Simulation summary

Au3 Sn4 Sr2 Zn1 (P4̄m2) was studied in r2SCAN, where its C_abs/V of a small sphere in water (400–700 nm) equals 16 μm²/μm³ and its C_abs/V of a small sphere in water (700–1350 nm) equals 8.2 μm²/μm³.
Nb1 Rh1 Ta2 (P4₂/mmc) was studied in r2SCAN, where its magnitude of CQ(Nb) equals 85.6 MHz, its highest nuclear quadrupole resonance frequency of niobium equals 14.3 MHz, its Vzz at the Rh nucleus equals 1.70 ×10²¹ V/m² and its ηQ(Rh) equals 0.40.
Sr3TaO6 (C2/m) was studied in HSE06, where its calculated band gap in one spin channel equals 6.02 eV.
Within r2SCAN, Cs1 F6 Ga3 O6 Se2 (P6₃mc) is found to have a me* (DOS) of 11 m₀, a NC (300 K) of 9.5e+20 cm⁻³, an energy separation between the two lowest conduction bands of 0.00 eV, a hole effective mass mh* of 16 m₀, a valence-band density-of-states effective mass of 13 m₀ and a valence-band effective DOS at 300 K of 1.1e+21 cm⁻³.